First-principles data

r2SCAN gives V_Si–S_O in α-quartz silicon dioxide in P3₂21 (net charge +2 e) (remark: such values missed their lab check; an unsure alignment) an O 1s binding energy shift relative to defect-free bulk in the initial-state approximation (single atom 4.7 Å from the defect centre) of 1.58 eV, an O 1s binding energy shift relative to defect-free bulk in the initial-state approximation (single atom 5.5 Å from the defect centre) of 1.64 eV and an initial-state Si 2p BE shift vs. the perfect crystal (avg. of 2 atoms, 5.7 Å from defect center) of 2.12 eV.
r2SCAN gives C on O's site in monoclinic HfO2 in P21/c (charge +4, on the O site with 3 Hf at 2.04 to 2.14 Å) (remark: such values missed their lab check) an O 1s binding energy shift relative to defect-free bulk in the initial-state approximation (single atom 1.6 Å from the defect centre) of 3.70 eV, an initial-state O 1s ΔBE referenced to the defect-free host (1 atom, distance to defect center 2.3 Å, algebraic minimum over 2 nonequivalent sites at that distance) of 1.08 eV, an O 1s BE(defective) − BE(pristine), initial state only, single atom, higher-valued of 2 kinds of site at 2.3 Å from the defect centre of 3.38 eV, an O 1s binding energy shift relative to defect-free bulk in the initial-state approximation (single atom 2.6 Å from the defect centre) of 0.69 eV, an O 1s binding energy shift relative to defect-free bulk in the initial-state approximation (single atom 2.8 Å from the defect centre) of 1.21 eV and an initial-state O 1s ΔBE referenced to the defect-free host (1 atom, distance to defect center 2.9 Å, algebraic minimum over 2 nonequivalent sites at that distance) of 0.87 eV.
r2SCAN predicts that Br on O's site in α-Al2O3 in R-3c (charge +1) (remark: such values missed their lab check) has an initial-state O 1s core-level binding energy shift relative to the pristine crystal, averaged over 4 atoms at 2.7 Å from the defect center (lower value of 2 inequivalent site types at that distance) of 0.41 eV, a mean O 1s BE shift vs. defect-free bulk in the initial-state approximation (2 atoms 2.7 Å from the defect centre, higher-valued of 2 groups at this distance) of 0.49 eV, an initial-state O 1s BE shift vs. the perfect crystal (avg. of 4 atoms, 2.8 Å from defect center) of 0.51 eV, an O 1s binding energy shift relative to defect-free bulk in the initial-state approximation (single atom 2.9 Å from the defect centre) of 0.49 eV, an initial-state O 1s BE shift vs. the perfect crystal (avg. of 2 atoms, 3.9 Å from defect center) of 0.69 eV and an initial-state O 1s BE shift vs. the perfect crystal (avg. of 2 atoms, 4.0 Å from defect center) of 0.57 eV.
r2SCAN gives a vacancy of Ga next to a vacancy of O in InGaZnO4 in P2/m (Ga and Zn ordered in rows, charge -1, on the O site with 2 Ga at 1.88 to 2.15 Å and 2 Zn at 1.97 Å) (remark: such values missed their lab check) an initial-state O 1s ΔBE referenced to the defect-free host (1 atom, distance to defect center 2.4 Å, algebraic minimum over 2 nonequivalent sites at that distance) of -1.33 eV, an O 1s BE(defective) − BE(pristine), initial state only, single atom, higher-valued of 2 kinds of site at 2.4 Å from the defect centre of -1.01 eV, an O 1s binding energy shift relative to defect-free bulk in the initial-state approximation (single atom 2.7 Å from the defect centre) of -1.66 eV, an O 1s binding energy shift relative to defect-free bulk in the initial-state approximation (single atom 2.8 Å from the defect centre) of -1.64 eV, an initial-state O 1s BE shift vs. the perfect crystal (avg. of 2 atoms, 3.0 Å from defect center) of 0.55 eV and an initial-state O 1s BE shift vs. the perfect crystal (avg. of 2 atoms, 3.3 Å from defect center) of 0.05 eV.